Simulation summary

We ran r2SCAN meta-GGA on La2O3 (No. 194) and found that its formation energy per atom is -3.58 eV/atom. When La2O3 (P-3m1) is measured, the formation enthalpy is -1790 kJ/mol (298 K).

We ran r2SCAN meta-GGA on AuCu3-type YIn3 (No. 221) and found that its density is 7.31 g/cm3, its formation energy with respect to competing phases is -97 meV atom⁻¹ and its D(EF) is 0.48 per eV per atom.